{"formula": "gas-phase negative ion formation via e⁻ + MnOCl → MnO + Cl⁻", "xc": "PBE0-D3(BJ)//ωB97X-D3(BJ)", "remark": "not checked against measurements", "thermochemical threshold at 0 K [eV]": 0.20}
{"formula": "gas-phase dissociative ionization e⁻ + InEt(hmds) → In(hmds) + C2H5⁺ + 2 e⁻", "case": "hmds: bis(trimethylsilyl)amido", "xc": "ωB97M-V//ωB97X-D3(BJ)", "remark": "not checked against measurements", "thermochemical threshold at 0 K [eV]": 8.55}
{"formula": "a-InGaZnO (In:Ga:Zn = 1:1:2)", "case": "O vacancy holding one H (charge 0; as H on metal; the missing O was bonded to 1 In and 2 Zn; nearest metals In at 1.6 Å, Zn at 2.2 Å, Zn at 2.4 Å, Zn at 3.1 Å and Ga at 3.4 Å)", "xc": "r²SCAN", "remark": "not checked against measurements; a learned potential made the glass; it may ionize in a larger cell; this form is never the stable one in HSE06", "overall ESR hyperfine broadening from In, Ga and H nuclei (standard deviation σ) [mT]": 339.0, "overall ESR hyperfine broadening from In, Ga and H nuclei (standard deviation σ, single dominant nucleus excluded) [mT]": 32.7, "PR_spin (fraction of cell, ≈160 atoms)": 0.049}
{"formula": "an O vacancy in a stack of amorphous Al2O3 between W(110) electrodes", "case": "1.4 Å from the electrode's outer plane at interface 1, at a site bonded to 1 Al + 3 W, 8.8×10¹³ per cm²", "xc": "r²SCAN", "remark": "one site in one model; another form of the defect shifts it differently; only its sign was checked against measurements", "Δφ_bn (positive if EWF rises) [eV]": -0.34}
{"formula": "Mn5Si3-type Zr5Si3", "case": "after r2SCAN structural relaxation", "xc": "LAK + Boltzmann transport with a constant mean free path", "remark": "not checked against measurements", "transverse orbital magnetoresistance Δρ/ρ at Bλ = 100 T nm (averaged over three axes) [%]": 1.5, "transverse orbital magnetoresistance Δρ/ρ at Bλ = 1000 T nm (averaged over three axes) [%]": 35, "orbital contribution to the longitudinal magnetoresistance at Bλ = 100 T nm, averaged over x, y and z [%]": 0.48, "orbital contribution to the longitudinal magnetoresistance at Bλ = 1000 T nm, averaged over x, y and z [%]": 9.2}
{"formula": "hydroxylated monoclinic HfO2(-111), with 2.3 terminal OH and 2.3 bridging OH per nm²", "case": "reaction O-H* + AlCl3 → O-AlCl2* + HCl (first ligand exchange), calculated in a cell of 1.31 square nanometers", "xc": "rev-vdW-DF2//r²SCAN+rVV10", "remark": "not checked against measurements", "final-state energy with the by-product desorbed, referenced to the isolated reactants (best site found) [eV]": -1.96}
{"formula": "AlH2(CH3) adsorbed on Al/Sc-terminated Al3Sc(111)", "xc": "rev-vdW-DF2", "remark": "some starts fell apart, so it may be short-lived", "longest Al-H bond length in the adsorbate [Å]": 1.95}
{"formula": "perovskite KNbO3", "case": "(001) film at +2% biaxial strain, space group Amm2, pseudocubic axes a ≤ b", "xc": "GGA-PBEsol", "remark": "not checked against measurements", "a [Å]": 4.085, "lattice parameter b [Å]": 4.085, "unit-cell dimension c [Å]": 3.933, "formula unit volume V_fu [Å3]": 65.63, "average cation–anion–cation bond angle between linked octahedra [°]": 170.2}
{"formula": "[Cr(C5H7O2)(H2O)4]²⁺(aq)", "case": "octahedral, quartet, ligand bound by 2 carbonyl O; ligand, in any protonation state: acetylacetonate", "xc": "B3LYP-D4/C-PCM with no outer waters", "bond distance d(O–H) for the H with the most positive atomic charge [Å]": 0.974, "ZPVE [kJ/mol]": 561.5, "co-ordination number of the chromium centre": 6}
{"formula": "amorphous In-Ga oxide (In:Ga = 1:5)", "case": "Ga atom (bonded to 5 O; 3.99 Å from the defect) at an O vacancy holding one H (charge +1; as H on metal; the missing O was bonded to 3 Ga; nearest metals Ga at 2.0 Å, Ga at 2.2 Å, Ga at 2.7 Å, Ga at 3.0 Å and Ga at 3.3 Å)", "xc": "LAK on r²SCAN geometries", "remark": "such values missed their lab check; a learned potential made the glass; includes a lasting rearrangement of the glass", "⁷¹Ga quadrupolar coupling constant C_Q [MHz]": 26.9}
{"formula": "H/Ge(111) at a coverage of one H on every top-layer Ge atom", "case": "etch step (*Ge)SiHF2 + H2O(g) → *GeH + SiHF2(OH)(g) (H2O breaking the last Si-Ge back bond), computational cell spanning 1.25 nm² in the surface plane", "xc": "RPBE//r²SCAN+rVV10", "remark": "r2SCAN+rVV10 missed its lab check on barriers", "ΔE‡ relative to the adsorbed reactants [eV]": 1.01, "ΔE_TS vs. isolated reactants [eV]": 1.18, "reverse activation barrier with respect to the adsorbed final state [eV]": 1.98, "overall activation barrier including desorption (largest uphill energy difference from any state to a later one) [eV]": 1.18}
{"formula": "clean Ru(0001) surface", "case": "reaction Hf(NEtMe)4 → C12H31HfN4* + H* (by C-H scission; Hf(NEtMe)4 = tetrakis(ethylmethylamido)hafnium) at a full inhibitor layer of acetylacetone (enol) (bound by Hacac → C5H7O2* + ½ H2; 2.5 per nm²), less one molecule per cell,, 10 Pa gas pressure, 1.57 nm² cell", "xc": "transition-state theory on optB88-vdW//r²SCAN+rVV10", "remark": "not checked against measurements; a product has no bond to the surface, and might desorb; assumes that the H is carried off; with estimated vibrations", "log10 of net reaction events per site per second at 150 °C, disregarding competing reactions": 2.1, "log10 of net reaction events per site per second at 250 °C, disregarding competing reactions": 0.5, "log10 of net reaction events per site per second at 350 °C, disregarding competing reactions": -0.7}